Calculated properties

- bare TiC(100) versus amorphous HfO2 with 6.7 OH per nm², initial uptake of tetrakis(dimethylamido)hafnium with no inhibitor, precursor at 10 Pa: transition-state theory on optB88-vdW//r2SCAN+rVV10 (no better than guessing on published processes) (remark: r2SCAN+rVV10 missed its lab check on sticking probabilities; first steps on ideal surfaces, not a film's selectivity; one patch of a glass that a learned potential made; this approach missed its lab check on selectivity; uptake on TiC(100) may be too high) orders of magnitude in uptake-rate ratio, TiC(100) over HfO2, at 150 °C 0.0